DFT results

When the P$_\text{Si}$–Vac$_\text{O}$ center in α-quartz silica (in its lowest form at each charge) is calculated with HSE06 (remark: not checked against measurements), the acceptor ionization energy (0/−) is 6.07 eV.

We ran r²SCAN+rVV10 with spin–orbit coupling on an in-layer sulfur interstitial in freestanding single-layer 2H-WS$_{2}$ biaxially stretched by 4% (remark: the same atoms are lower as another defect; one charge is never the lowest in HSE06 (negative U); such values missed their lab check) and found that its acceptor ionization energy (0/−) is 1.50 eV, its trap depth E$_{c}$ − E$_{t}$ (0/−) is -0.51 eV and its defect level ε(0/-1) with respect to the vacuum level is -4.17 eV.

When the point defect Zn$_\text{i}$ in rhombohedral yttrium oxyfluoride in R-3m is calculated with HSE06 (remark: a lower state may be missing; the host's gap may be too narrow; this method missed its lab check), the trap level E$_{t}$ − E$_{v}$ (2+/0) is 4.61 eV and the trap depth E$_{c}$ − E$_{t}$ (2+/0) is 2.02 eV.

When interstitial Na in WO3 in P21/c is calculated with HSE06 (remark: a lower state may be missing; a less sure level; the host's gap is unsure; this method missed its lab check), the trap level E$_{t}$ − E$_{v}$ (+/0) is 2.98 eV and the donor ionization energy (+/0) is 0.13 eV.

We ran DD-r²SCAN on the Ge$_\text{Si}$–Vac$_\text{N}$ center in β-silicon nitride (on the N site with 3 Si neighbours at a mean 1.73 Å, net spin 0 μB at charge +3 and 1 μB at charge +2) (remark: one charge is never the lowest (negative U)) and found that its trap level E$_{t}$ − E$_{v}$ (3+/2+) is 1.04 eV and its trap depth E$_{c}$ − E$_{t}$ (3+/2+) is 5.91 eV.

In experiments on GaAs (F-43m), the defect level above the valence band is 0.6 eV (for Ti, donor, substitutional, DLTS). When the point defect Ti$_\text{Ga}$ in ZB gallium arsenide (in its lowest form at each charge) is calculated with DD-r²SCAN, the trap level E$_{t}$ − E$_{v}$ (+/0) is 0.42 eV, the linear pressure coefficient of ε(+1/0) − E$_{VBM}$ is 3 meV/GPa and the pressure dependence of the (+1/0) level depth below E$_{C}$, d(E$_{C}$ − E$_{T}$)/dP is 111 meV/GPa.

When adsorbed Hf atom (Hf_ad) on free-standing monolayer 1T-SnS$_{2}$ is calculated with HSE06 (remark: a charge is only barely stable; such values missed their lab check), the trap level E$_{t}$ − E$_{v}$ (−/2−) is 2.36 eV, the trap depth E$_{c}$ − E$_{t}$ (−/2−) is 0.16 eV and the defect level ε(-1/-2) with respect to the vacuum level is -5.08 eV.

When the point defect As$_\text{O}$ in alpha-alumina is calculated with DD-RSH-CAM (remark: an unsure finite-size correction; the host's gap may be too wide; this method missed its lab check), the trap level E$_{t}$ − E$_{v}$ (5+/3+) is 3.83 eV and the trap depth E$_{c}$ − E$_{t}$ (5+/3+) is 6.15 eV.